Simulation summary

Calculations on Cl3Fe in Cm (species: Li) with r2SCAN+rVV10 yield an energy given off on taking up solid Li of 3.09 eV per Li atom and a mass that the first step takes up as Li of 4.3 %.